DFT results

## amorphous In-Zn oxide (In:Zn = 1:2), In atom (bonded to 5 O; 3.25 Å from the defect) at an O vacancy holding one H (charge +1; as H on metal; the missing O was bonded to 2 In and 1 Zn; nearest metals Zn at 1.8 Å, In at 2.0 Å, In at 2.3 Å, In at 3.2 Å and Zn at 3.5 Å)
r²SCAN results
remark: such values missed their lab check, which had only other elements; a learned potential made the glass
¹¹⁵In quadrupolar coupling constant C_Q: 144 MHz
quadrupolar asymmetry: 0.58

## InGaZnO₄ (amorphous, low density, 5.24 g/cm³), O atom (neighbours In at 2.05 Å (which has 4 O), In at 2.08 Å (5 O), In at 2.13 Å (6 O)), defect-free, melt-quenched sample 8, broadened by 1 eV, energy scale aligned to the experimental peak of ZnO
LAK with a full core hole on r²SCAN geometries results
remark: such values missed their lab check; a learned potential made the glass
O K-edge absorption onset at a cross section of 0.25 Mb: 531.39 eV
O K-edge XAS intensity-weighted average energy (IWAE, 528–548 eV): 537.98 eV
energy of the 1st of 2 peaks in the oxygen K-edge X-ray absorption spectrum: 533.2 eV
O K-edge XAS peak position (peak 2 of 2): 537.4 eV

## CH₂C(CH₂)N on Hf/N-terminated HfN(100)
rev-vdW-DF2 results
shortest C–Hf bond length between adsorbate and surface: 2.44 Å
shortest N–Hf bond length between adsorbate and surface: 2.24 Å
C–H bond length in the adsorbate: 1.10 Å
C–C bond length in the adsorbate: 1.46 Å
C–N bond length in the adsorbate: 1.35 Å

## (2×2)-O/Ru(0001), 0.25 ML in hcp hollow sites, band of the antisymmetric C-H stretch of CH3 bonded to Al (2 modes per cell) at the reacting site after the step AlMe3 → AlMe2* + Me*, 1.0 nm² supercell
r²SCAN+rVV10 results
remark: the product may have lower forms
mean length of the bonds involved in the stretch: 1.095 Å
longitudinal interatomic force constant (Cartesian IFC) of the bond: 29.9 eV/Å²

## freestanding (111) film of cubic-phase CeO₂ (fluorite, space group Fm-3m) with a thickness of 6 cation layers, 1×2 lateral cell (102 Å²), no adsorbates, 1 substitutional Zr at Ce sites, dopants in cation layer 1 from the surface
PBEsol on r²SCAN+rVV10 geometries results
remark: the same calculation in r2SCAN+rVV10 missed its lab check
segregation energy from the film's middle (negative if favorable): 0.162 eV per Zr

## HCl* decomposition into Cl* + H* on nickel/silicon-terminated NiSi(111) with 6.9 Cl per nm² already adsorbed, 1.16 nm² surface supercell
harmonic transition-state theory on rev-vdW-DF2 results
remark: this method missed its lab check on clean surfaces' barriers
log10 k_f(200 °C) in s⁻¹: 6.3
log10 k_f(300 °C) in s⁻¹: 7.3
log10 k_f(400 °C) in s⁻¹: 8.0
log₁₀ of the reaction probability per gas-surface collision at 300 °C, without blocking by the layer: -4.8

## polar orthorhombic (Pca21) HfO2 with Sr on 6.25% of the cation sites and Mo on 6.25% of the cation sites, stress-free, one quasi-random Hf28Sr2Mo2O64 cell, uniform polarization reversal through the tetragonal structure
r²SCAN results
remark: not checked against measurements
energy barrier for polarization reversal: 21.0 meV per formula unit
relative energy of the reversed state (initial state = 0, dopants not redistributed): -12.5 meV per formula unit
c-axis spontaneous polarization, half the polarization change on switching: 48.1 μC cm⁻²

## wz-ZnO with a cation-site Ca concentration of 25%, (0001) film, in-plane biaxial strain +3%, a single quasi-random Zn₃₆Ca₁₂O₄₈ configuration
r²SCAN+rVV10 results
theoretical density: 4.803 g/cc
effective polar phonon frequency perpendicular to c: 370 cm-1
effective polar phonon frequency for E ∥ c: 308 cm-1

## H-terminated Si₀.₅Ge₀.₅(100)-(2×1) (one H per dimer atom), S atom (in F3S; bonded to 3 F, and to Ge of the surface) of reacted SF4 (split into F3S (on Ge) and F (on Si)), adsorbed at a surface density of 0.82 × 10¹⁴ per cm²
HSE06 ΔSCF on r²SCAN+rVV10 geometries results
remark: not checked against measurements; one random arrangement of the alloy; other products may be lower; less sure, as electrons probably drifted into a level that the hole pulls down
S 2p3/2 chemical shift referenced to the sulfur atom bonded to 4 F in the free SF₄ molecule: -6.46 eV

## reaction H₂O₂* → OOH* + H* on Rh(111) precovered with 1.3 hfac per nm², 1.57 nm² cell, hfac: hexafluoroacetylacetonate
RPBE//rev-vdW-DF2 results
remark: any barrier to entering the layer is left out; only an estimate, as no saddle converged; a reactant or product has no intact minimum
transition-state energy relative to the gas-phase reactant: 0.76 eV

## gaseous Sn(Me-amd)2, name: bis(N,N'-dimethylacetamidinato)tin
r²SCAN-D4//ωB97X-D3(BJ) results
remark: not checked against measurements; the ion is at best metastable
anion vertical detachment energy (after anion rearrangement): 1.65 eV

## amorphous Si2N2O with 1.7 NH2, 3.4 OH and 3.4 NH per nm², etch step (*NH)2(*O)Si(OH) + HF(g) → (*NH)2SiF(OH) + *OH (HF breaking the Si-O back bond, with a neighbouring group of the surface as the proton's relay), at the Si that starts bonded to O at 1.62, O at 1.66, N at 1.70 and N at 1.73 Å, whose 1.66 Å bond breaks, 1.18 nm² cell
HSE06-D3(BJ)//r²SCAN+rVV10 results
remark: not checked against measurements; one patch of a glass that a learned potential made; one site of one small amorphous model; the surface is metastable, as it has a lower form
adsorption energy E_ads before reaction (negative = exothermic): -0.80 eV

## wurtzite gallium(III) nitride, cadmium–calcium defect pair (CdGa–CaGa), N↑ − N↓ equivalent to 1 μB at q = +1 and 0 μB at q = 0
HSE results
remark: the spin is unsure; may be a broken-symmetry spin state; from an extrapolated curve; such values missed their lab check
E_rel (q = +1, from the q = 0 geometry): 0.28 eV
S_HR in charge state +1, from the geometry of charge state 0: 6.2

## a-In–Ga–Zn–O with cation ratio In:Ga:Zn = 3:2:1, Zn atom (bonded to 4 O at 1.95 to 1.97 Å), non-defective cell, melt-quench realization 3
HSE06 on r²SCAN geometries results
remark: such values missed their lab check; a learned potential made the glass; the sign means little, as η is near 1
⁶⁷Zn quadrupole coupling C_Q (eQV_zz/h): -9.9 MHz

## HfZrO₄ (hafnium zirconate) (Pc), nitrogen–carbon defect pair (NO–CO), polar orthorhombic phase, Hf and Zr in alternate (001) planes, charge 0, spin 1/2, on the O site with 2 Hf and 2 Zr at a mean 2.19 Å and the O site with 2 Hf and 2 Zr at a mean 2.19 Å, about C1 symmetry, nucleus: C with 1 N at 1.43 Å, 2 Zr at 2.19 to 2.20 Å and 2 Hf at 2.38 to 2.60 Å, part of the defect and with the most spin
PBEsol on HSE06 geometries results
¹³C isotropic hyperfine parameter a_iso: 33.3 MHz
b(¹³C) (where A∥ = a + 2b): 43.6 MHz
N↑ − N↓ in the atom's Voronoi cell: 0.476 electrons

## single Mn adatom on free-standing monolayer h-BN with one B monovacancy under 4% biaxial tensile strain
r²SCAN+rVV10 results
remark: this method missed its lab check
E_sheet + E_free atom − E_sheet+atom at the most stable site: 8.39 eV
saddle-point energy for permeation relative to the free atom: -8.20 eV
adsorption energy at the most stable site relative to bulk Mn, negative if more stable than the bulk: -4.93 eV
E_f of the penetration transition state (μ_Mn = bulk Mn): -4.75 eV
energy of the most strongly bound site measured from the adatom state on the pristine sheet: -8.22 eV
energy of the penetration transition state referenced to the adatom on the pristine sheet: -8.04 eV

## W(NtBu)2(NMe2)2 adsorbed on Ge(100)-(2×1), with one OH and one H on each dimer, and every OH on the same side of the row, molecular adsorption, coverage 0.39 nm⁻²
HSE06-D3//r²SCAN+rVV10 results
remark: not checked against measurements
adsorption energy, negative when adsorption is favourable: -0.98 eV

## bare CoSi2(111), ending in a Si-Co-Si trilayer, Br atom (in Br3Ti; bonded to Ti) of reacted TiBr4 (split into Br3Ti (on Co and Si) and Br (on Co and Si)), coverage 0.91 per nm²
RPBE ΔSCF on r²SCAN+rVV10 geometries results
remark: its lab check passed, but had no case like this; other products may be lower
Br 3d5/2 binding energy (referenced to the Fermi level, calibrated to one measured line): 68.16 eV

## a-In–Ga–Zn–O with cation ratio In:Ga:Zn = 2:1:3, Zn atom (bonded to 3 O and 1 H; to 4 O without the defect; 1.67 Å from the defect) at an O vacancy holding two H (charge +2; as one H on metal and a hydroxyl; the missing O was bonded to 1 Ga and 3 Zn; nearest metals Zn at 1.9 Å, Zn at 2.0 Å, Zn at 2.3 Å, Ga at 3.1 Å and Zn at 3.4 Å)
LAK on r²SCAN geometries results
remark: such values missed their lab check; a learned potential made the glass
⁶⁷Zn quadrupole coupling C_Q (eQV_zz/h): 11.7 MHz

## lone manganese adatom on monolayer WS₂
transition-state theory on r²SCAN+rVV10 results
remark: this method missed its lab check on barriers; functionals disagree on its spin
adatom hop rate per path along the easy diffusion direction at 25 °C: 1.3e+10 s⁻¹
adatom hop rate per path along the easy diffusion direction at 100 °C: 3.8e+10 s⁻¹
adatom hop rate per path along the easy diffusion direction at 250 °C: 1.4e+11 s⁻¹

## zincblende aluminium antimonide, platinum substitutional on aluminum (PtAl)
DD-RSH-CAM results
remark: a charge may not be stable
lowest value of q among the stable charge states: -3 e

## c-elemental silicon, selenium–gallium defect pair (SeSi–GaSi), charge 0, spin 1/2, about C3v symmetry, nucleus: Si with 4 Si at 2.36 Å, 5.84 Å from the atom with the most spin, mean of 3 alike
DD-PBE0 on HSE06 geometries results
remark: probably depends on the cell's size
N↑ − N↓ in the atom's Voronoi cell: 0.004 electrons

## β-Si₃N₄(0001) with 6.0 NH₂/nm² and 6.0 NH/nm², band of the symmetric C-H stretch of CH3 bonded to C (6 modes per cell) at the reacting site after the step N-H* + Mo(NtBu)2(NMe2)2 → N-Mo(NtBu)2(NMe2)* + HNMe2, 1.5 nm² supercell
rev-vdW-DF2 results
remark: the product may have lower forms
mean length of the bonds involved in the stretch: 1.102 Å

## reactant complex (RC) of the protolysis Nb(CH₃)₃Cl₂(g) + CH₃OH(g) → Nb(CH₃O)(CH₃)₃Cl(g) + HCl(g), spin multiplicity 1
PW6B95-D3(BJ)//ωB97X-D3(BJ) results
remark: not checked against measurements
enthalpy relative to the separated reactants at 298 K: -23.9 kJ/mol

## grain-boundary In in bcc Mo, S3 (111)[11̄0] symmetric tilt boundary, Mo substitutional site, 1.9 Å off the boundary plane, 1 solute/0.69 nm²
r²SCAN results
remark: this method missed its lab check
segregation energy relative to a substitutional site in bulk Mo (negative = favorable segregation): -0.58 eV

## ZrO₂ (polar orthorhombic, No. 29) doped with Si and Ce on 3.12% and 3.12% of the cation sites respectively, fully relaxed, one Zr₃₀SiCeO₆₄ SQS, uniform switching through the tetragonal P4_2/nmc structure
r²SCAN results
remark: not checked against measurements
relative energy of the reversed state (initial state = 0, dopants not redistributed): -12.8 meV per formula unit
c-axis spontaneous polarization, half the polarization change on switching: 39.0 μC cm⁻²

## 4H-SiC (P63mc), P on C's site next to interstitial O, 4H polytype, charge 0, spin 1/2, on the quasi-cubic site of C, about C1 symmetry, nucleus: C with 4 Si at 1.86 to 1.90 Å, 5.4 Å from the atom with the most spin
HSE results
remark: this charge is never the stable one; probably depends on the cell's size; sensitive to the k-mesh; rough, as it's sensitive to the k-mesh
¹³C isotropic hyperfine parameter a_iso: 37.8 MHz
b(¹³C) (where A∥ = a + 2b): 0.78 MHz

## the reaction Co(tmeda)Cl2* → CoCl2* + tmeda* on Co/Si-terminated CoSi(100) precovered with 6.4 Cl per nm², 1.56 nm² cell, tmeda: tetramethylethylenediamine
harmonic transition-state theory on rev-vdW-DF2 results
remark: this method missed its lab check on clean surfaces' barriers; the barrier may be far too high, as the path may not begin at the reactant's lowest pose; only an estimate, as no saddle converged; may be too fast, as any rise to the separated fragments isn't counted
log10 k_f(200 °C) in s⁻¹: 6.2
log10 k_f(300 °C) in s⁻¹: 7.4
log10 k_f(400 °C) in s⁻¹: 8.3

## ZrF₄ (bulk) (C2/c), etch reaction ZrF4(s) + 2 H2O(g) → ZrF2(OH)2(g) + 2 HF(g)
r²SCAN+rVV10 results
overall reaction energy per atom removed: 3.69 eV

## third transition state in the aqueous cleavage of the Si-C bond of SiF3-CH2SiH3 (a cluster model of SiC or SiCO) by NH2O⁻, 3 further explicit waters, etchant at 1 mol/L, associative path; at this point: 3 H transfers
B3LYP-D4/C-PCM results
r(Si–C_leaving): 1.933 Å
magnitude of the imaginary wavenumber: 893 cm-1

## protolytic elimination of HI from SiH₂I₂ + CH₃CH₂OH to form SiH₂IOCH₂CH₃ in the gas phase
ωB97M-V//ωB97X-D3(BJ) results
remark: this method missed its lab check on activation energies
ΔH‡(298 K) relative to separated reactants on the singlet surface: 15.9 kJ/mol

## amorphous In-Ga-Zn oxide (In:Ga:Zn = 1:4:1), O atom (bonded to 3 Ga; 3.82 Å from the defect) (the higher in coupling of 2 such) at an O vacancy holding two H (charge 0; as two H on metals; the missing O was bonded to 2 Ga and 1 Zn; nearest metals Ga at 1.8 Å, Ga at 2.4 Å, Zn at 2.6 Å, Ga at 3.0 Å and Ga at 3.6 Å)
LAK on r²SCAN geometries results
remark: such values missed their lab check; a learned potential made the glass; includes a lasting rearrangement of the glass
C_Q (e²qQ/h) of ¹⁷O: 5.33 MHz